Computed values

ZrTa₇Co₂Ni₂ (Cmm2) / EAM (force field) / bulk modulus K: 163 GPa
KCuH2 (I-42d), Mg substituting for Cu, 1 in 8 / MS1 (remark: doubtful) / M_tot per cell: 1 μ_B
SnGe (P2₁) / DFT-LDA (remark: doubtful: it includes the strain energy of another functional's geometry) / formation energy per atom: 0.14 eV/atom
BaOsCoO6 (P312) / GGA-PBEsol (remark: doubtful: the gap is so narrow that the bands may be inverted) / CBM effective mass: 2.62 m_e
YRe₄Si₂ (P4₂/mnm), (001) slab, 8.2 Å thick layer / r²SCAN / WF: 4.57 eV
Nb3Ni2 (I4/mmm), neutral Nb vacancy (14-fold site), 25-atom cell, Nb-rich / r²SCAN / formation energy E_f: 2.66 eV
NbMo₂SSe₅ (Cm) / HSE06+D3(BJ) / density of states N(E) averaged over approximately EF ± 0.2 eV: 0.261 states/eV per atom
MnCo₂Ga₈ (Cmmm), (110) slab, 19.2 Å thick layer / HSE / computed electronic band gap: 0.00 eV
ZrNbCGe (P-3m1), neutral Ge-on-Nb antisite, 32-atom cell, from the pure elements / DFT-LDA (remark: doubtful: it includes the strain energy of another functional's geometry) / formation energy E_f: 4.18 eV
Ba2TaO4 (I4/mmm) / GGA-PBEsol / minimum optical phonon frequency ω_min at the Γ point (imaginary modes negative): 92.32 cm^-1
CrPS₃Te (C2/m), sheet, number of layers: 1 / DFT-LDA (remark: doubtful) / directionally averaged hole effective mass (harmonic mean): 2.433 m_e
Cs₂V₅O₁₃ (I4mm), neutral Cs vacancy, calculated in a cell of 40 atoms / GGA-PBEsol / M_tot per cell: 1 μ_B / maximum local spin moment: 0.238 μ_B
HfTi2Te5Se (Cc) / rev-vdW-DF2 / formation energy per atom: -0.82 eV/atom
Hf₂SnSSe₅ (Cm) / r²SCAN+D3(BJ) / cell parameter a: 6.545 angstrom / unit-cell edge length b: 11.27 angstrom / c-axis length: 6.226 angstrom
Sc₃NiAl₃Si₂ (P6̄2m), (101̄0) slab, 17.0 Å thick layer / r²SCAN / WF: 3.42 eV
MnGa12 (Im-3), (001) surface, 11.2 Å film / HSE12s (remark: doubtful: it includes the strain energy of another functional's geometry) / surface energy per unit area: 0.44 J/m2
V2PtNi8 (C2/m), (001) surface, 10.8 Å film / r²SCAN / WF: 4.41 eV
KLaCdF₆ (P6̄) / r²SCAN / CBM effective mass: 0.67 m_e
CdI2-type VBr₂, sheet, number of layers: 1 / r²SCAN+D3(BJ) (remark: not the ground state) / magnetic moment: 1.00 μB/atom
TeSe₂ (C2), sheet, 3-layer slab / rVV10 / E_vac − E_CBM: 4.34 eV
Bi2Si3O9 (P63/m), Rh substituting for Bi, 1 in 4 / HSE / ΔE_sub: 3.24 eV
InGaTe₃ (C2), (100) slab, 12.8 Å thick layer / WC / ionization energy: 4.48 eV
InAlAsSb (Pmmn), (100) slab, 17.5 Å thick layer / HSE / computed electronic band gap: 0.00 eV
Co₂AgCu (I4/mmm), (100) slab, 3.6 Å thick layer / optB86b-vdW+SOC / WF: 4.68 eV